First-principles data

[r²SCAN+rVV10] monoclinic NiSnO2(OH)2 (space group P21/c): magnetic moment = 0.0 μB/atom
[r²SCAN] RbTaB2O6 (space group Pmn21): mean atomic volume = 14 Å³ per atom
[r²SCAN] Cs2SrPbSn3 (space group P21/m): mean atomic volume = 43 Å³ per atom
[r²SCAN] Cu2PdCl6 (space group P-31m): mean atomic volume = 19 Å³ per atom
[r²SCAN] GdNi2B2 (space group C2/c): ΔE_f = -0.5 eV/atom
[r²SCAN] monoclinic CaLaCo2O6 (space group P21) (remark: the magnetic order is undecided): magnetic moment = 0.1 μB/atom
[HSE06] monoclinic SrGa2As2 (space group P2/m): calculated smallest direct band-gap energy E_g,dir = 0.82 eV
[r²SCAN] cubic Ti4Fe3Cu (space group Im-3m): ρ = 6.40 g/cc, cohesive energy = 4.74 eV/atom, density of states at the Fermi level = 0.782 per eV per atom
[r²SCAN+D4] (SCl2)(POCl3) (space group C2/m): ΔE_f = -0.9 eV/atom
[r²SCAN+D4] triclinic SiNH2Cl6 (space group P1): magnetic moment = 0.0 μB/atom
[r²SCAN] Ba2CrO3 (space group Immm): ρ = 5.99 g/cc, energy above the convex hull of competing phases = 6 meV atom⁻¹, cohesive energy = 5.24 eV/atom
[HSE06] cubic KBaBiWO6 (space group F-43m): calculated bandgap energy = 3.0 eV
[GGA-PBE] orthorhombic K2AgBi (space group Cmcm): magnetic moment = 0.0 μB/atom
[GGA-PBE] orthorhombic TaNiP (space group Pnma): ρ = 11.51 g/cc, energy above the convex hull of competing phases = -3 meV atom⁻¹, cohesive energy = 6.23 eV/atom, density of states at the Fermi level = 0.17 per eV per atom
[r²SCAN+rVV10] MnOCl2·2H2O (space group C2/m): mean atomic volume = 11 Å³ per atom
[LDA] triclinic TaNbS2Cl6 (space group P-1), compare: mixture: DFT-LDA atomic volume = 23.38 Å³ per atom, energy of formation ΔE_f (DFT-LDA) = -1.342 eV/atom